SnTa3 (Pm-3n)
functional: hybrid DFT (HSE06)
DOS near E_F (about ±0.2 eV): 0.851 states/eV per atom

Ge3Ru4V (I4/mmm)
functional: PBEsol+SOC
DOS near E_F (about ±0.2 eV): 0.506 states/eV per atom
largest local magnetic moment (spin contribution): 0.809 μB
max. abs. orbital moment on a single atom: 0.002 μB

Br5IrTl2 (P4/mmm)
functional: DFT (LDA)
remark: doubtful
DOS near E_F (about ±0.2 eV): 0.561 states/eV per atom

PbPd2Sc2 (P4/mbm), (110)-plane biaxial strain: +3%, cell clamped out of plane
functional: hybrid DFT (HSE06)
DOS near E_F (about ±0.2 eV): 0.407 states/eV per atom
strain energy: 22.52 meV atom⁻¹
average in-plane stress (σ_xx + σ_yy)/2 (tensile > 0): 5.652 GPa

VMoNi8 (P4/m)
functional: DFT (r2SCAN)
DOS near E_F (about ±0.2 eV): 1.114 states/eV per atom

AsFe3 (Pm-3n)
functional: PBEsol+SOC
DOS near E_F (about ±0.2 eV): 0.674 states/eV per atom
largest local magnetic moment (spin contribution): 2.251 μB
max. abs. orbital moment on a single atom: 0.051 μB

HHoS (P-6m2), at the lattice parameters of HoSeH
functional: DFT (PBEsol)
DOS near E_F (about ±0.2 eV): 2.351 states/eV per atom
average band velocity magnitude at E_F: 0.346 10⁵ m/s
spin polarization near the Fermi level: -96.54 %
largest local magnetic moment (spin contribution): 3.775 μB

Ru3CoAgAl4 (Fmm2), +2.4% biaxial strain in the (001) plane
functional: DFT (r2SCAN)
remark: doubtful: the average over energy may be far from the value at the Fermi level itself, and can even change the other way
DOS near E_F (about ±0.2 eV): 0.353 states/eV per atom